Calculated properties

A neutral La vacancy (VLa) in LaOH (R-3m) (24 atoms per supercell) was studied in HSE, where its theoretical widest gap near the Fermi level equals 1.201 eV, its theoretical gap between filled and empty levels equals 0.000 eV, its net spin moment of the cell equals 1 μB and its largest spin moment on one atom equals 0.051 μB.

Within HISS, a neutral Sn antisite on the Pb site (SnPb) (next to 6 S) in Pb4SnS4Se (C2/m) (30 atoms per supercell) (remark: doubtful: the cells may differ in a second way, such as a distortion that only some of them made, so their differences needn't come from the stated change) is found to have a theoretical widest gap near the Fermi level of 0.781 eV and a theoretical gap between filled and empty levels of 0.781 eV.